Formula  Case  Theory  Remark  IR band intensity per simulation cell (electric field along the surface normal) [km/mol]
clean Si(001)-(2×1) surface  band of the C-Si stretch of SiH3 bonded to C (mixed with the skeletal bend at C bonded to four Si; one mode per cell) at the reacting site after the step SiH4(g) → SiH3* + H* (at the two atoms of one dimer (bare Si and bare C)), 2.4 nm² cell  PBEsol  not checked against measurements; another conformer than in r2SCAN+rVV10; the product may have lower forms  0.5
(101)-oriented alpha-cristobalite SiO2 with 4.9 Q3 Si-OH surface sites per nm²  band of the O-H stretch of OH bonded to Hf (the 3rd highest in wavenumber of 3 such; one mode per cell) at the reacting site after the step O-Hf(NEtMe)(OH)2* + H2O → O-Hf(OH)3* + HNEtMe (earlier: Hf(NEtMe)4 binds at O-H and loses NEtMe as HNEtMe, then H2O replaces the grafted group's NEtMe with OH, releasing HNEtMe (twice)), 1.6 nm² cell  rev-vdW-DF2  not checked against measurements; the product may have lower forms  21
amorphous InGaZnO4 with 6.9 OH per nm²  band of the O-H stretch of OH bonded to Al and In (one mode per cell) at the reacting site after the step O-H* + AlMe3 → O-AlMe2* + CH4, 1.2 nm² cell  r2SCAN+rVV10  not checked against measurements; one small patch, and a learned potential made the glass; the product may have lower forms  19
pristine Mo(110)  band of the wag of CH2 bonded to two Mo and O (one mode per cell) at the reacting site after the step OMe* → H2C=O* + H* (earlier: OMe is adsorbed alone), 1.1 nm² cell  PBEsol  not checked against measurements; the product may have lower forms  0.2
hydroxylated m-HfO2(-111) surface (OH coverage: 2.3 nm⁻² terminal, 2.3 nm⁻² bridging)  band of the bend of OH bonded to three Hf (mixed with the antisymmetric Mo-O stretch of O bonded to Hf and Mo; motion of the slab's own bonds; the lower in wavenumber of 2 such; one mode per cell) at the reacting site after the step O-H* + O-MoO2Cl* → (O)2MoO2* + HCl (earlier: MoO2Cl2 binds at O-H and loses Cl as HCl), 1.3 nm² cell  r2SCAN+rVV10  not checked against measurements; other bonds also changed, which the equation doesn't show; the product may have lower forms; less sure, as it couples to atoms that were held  0.7
a-Si3N4 with 4.3 NH2 sites/nm² and 4.3 NH sites/nm²  band of the bend of NH bonded to Hf and two Si (the higher in wavenumber of 2 such; one mode per cell) at the reacting site after the step N-H* + Hf(NMe2)4 → N-Hf(NMe2)3* + HNMe2, 1.2 nm² cell  r2SCAN+rVV10  not checked against measurements; one small patch, and a learned potential made the glass; the product may have lower forms  0.1
H-terminated Ge(100)-(2×1) (one H per dimer atom)  band of the twist of CH2 bonded to C and N (one mode per cell) at the reacting site after the step Ge-H* + Hf(NEtMe)4 → Ge-NEtMe* + HfH(NEtMe)3, 1.3 nm² cell  rev-vdW-DF2  not checked against measurements; the product may have lower forms  0.1